Simulation summary

[HSE12] tetragonal MgIn2GeN4 [I-42m]: elastic Debye temperature = 497.8 K
[DFT (PBEsol)] Li2CdGeSe2Te2 [Fmm2]: elastic Debye temperature = 176.0 K
[LDA+U] trigonal ZrSn2O6 [P-31m]: elastic Debye temperature = 548.0 K
[DFT (PBEsol)] monoclinic Cu2CdSnSeTe3 [Cm]: elastic Debye temperature = 199.2 K
[DFT (PBEsol)] tetragonal NbW [P4/nmm]: elastic Debye temperature = 348.0 K
[DFT (PBEsol)] tetragonal AgCuAl2S4 [I-42m]: elastic Debye temperature = 332.5 K
[HISS] trigonal CaInSiH [P3m1]: elastic Debye temperature = 364.2 K
[DFT (PBEsol)] tetragonal Be4CdTe5 [I-4m2]: elastic Debye temperature = 275.9 K
[DFT (PBEsol)] hexagonal Li2Sr2PSb [P-6m2]: elastic Debye temperature = 325.3 K
[DFT (PBEsol)] TiNbWN3 [Cm]: elastic Debye temperature = 750.4 K
[PET-MAD-S 1.6+D3(BJ) (machine-learned potential)] B4N3P [Cm]: elastic Debye temperature = 1485 K
[DFT (PBEsol)] tetragonal AgInSiTe4 [I-4]: elastic Debye temperature = 183.9 K
[DFT (r2SCAN)] orthorhombic InTaO4 [Cmmm]: elastic Debye temperature = 469.8 K
[DFT (PBEsol)] orthorhombic Mg3WN3 [Cmcm]: elastic Debye temperature = 559.9 K
[DFT (PBEsol)] monoclinic Nb3Si5As [C2]: elastic Debye temperature = 640.5 K
[DFT (PBEsol)] rhombohedral Cs3Ag3As2 [R-3m]: elastic Debye temperature = 125.8 K
[DFT (r2SCAN)] orthorhombic Ru4PtNi [Cmmm]: elastic Debye temperature = 479.0 K
[GFN1-xTB (tight binding)] orthorhombic Ga3BP4 [Pmm2]: elastic Debye temperature = 428.1 K
[DFT (PBEsol)] monoclinic KLiSnS2 [C2/m]: elastic Debye temperature = 167.0 K
[DFT (PBEsol)] tetragonal WVSi2 [P4mm]: elastic Debye temperature = 538.8 K
[DFT (PBEsol)] tetragonal AgZn2InS4 [I-42m]: elastic Debye temperature = 273.0 K
[PET-MAD-S 1.6 (machine-learned potential)] monoclinic RbCdIrI4Cl2 [C2]: elastic Debye temperature = 108.2 K
[DFT (PBEsol)] trigonal SrCa2P2 [P-3m1]: elastic Debye temperature = 322.1 K
[DFT-LDA] monoclinic Cd2Hg2Se2STe [Pm]: elastic Debye temperature = 160.2 K